Simulation summary

Task: estimate the r2SCAN+rVV10 result for a surface O atom (bonded to Si, and to Hf of the adsorbate; 0.4 Å below the adsorbate-free surface's top heavy atom) beside the adsorbed product of the step O-Hf(NEtMe)3* + H → O-Hf(NEtMe)2(NMeCHMe)* + H2 (earlier: Hf(NEtMe)4 binds at O-H and loses NEtMe as HNEtMe) on low-cristobalite SiO2 (101) facet terminated by single silanols at 4.9/nm² (areal coverage of 0.61 per square nanometer) (remark: the product may have lower forms).
Answer: bond length O-Si 1.59 Å and bond length O-Hf (to the adsorbate) 1.99 Å